First-principles data

- AlCl3 in No. 12, two-dimensional crystal, layer number N = 1: r2SCAN+D4 energy of formation -1.80 eV per atom